{"compound": "Si0.5Ge0.5(100), with OH on each dimer's Si and H on its Ge, on alternate sides of the row", "system": "reaction O-H* + MoO2Cl2 → O-MoO2Cl* + HCl (first ligand exchange), surface cell area 1.22 nm²", "method": "transition-state theory on HSE06-D3(BJ)//r²SCAN+rVV10", "remark": "r2SCAN+rVV10 missed its lab check on barriers; one random arrangement of the alloy", "log10 of the rate of crossing the barrier in s⁻¹ (from the gas at 1 Torr, per free site, 200 °C)": 4.3, "log10 of the rate of crossing the barrier in s⁻¹ (from the gas at 1 Torr, per free site, 300 °C)": 3.6, "log10 of the rate of crossing the barrier in s⁻¹ (from the gas at 1 Torr, per free site, 400 °C)": 3.1, "log10 of the rate constant of crossing the barrier in s⁻¹ (from the adsorbed state, 100 °C)": 5.3, "log10 of the rate constant of crossing the barrier in s⁻¹ (from the adsorbed state, 200 °C)": 6.8, "log10 of the rate constant of crossing the barrier in s⁻¹ (from the adsorbed state, 300 °C)": 7.9}
{"compound": "W", "space_group": "Im-3m", "system": "freestanding 1.83 nm thick membrane with (111) surface orientation, made, 20-layer slab at 300 K, current in the [1-21] direction", "method": "PBEsol + non-self-consistent spin-orbit coupling on rescaled r²SCAN geometries", "remark": "not checked against measurements", "ballistic conductance per width [G₀/nm]": 8.68, "ballistic conductance per cross-sectional area [×10¹⁵ S/m²]": 0.369, "ratio to the bulk's ballistic conductance per area": 0.430, "ratio to the bulk's conductivity (at the same constant relaxation time)": 0.199}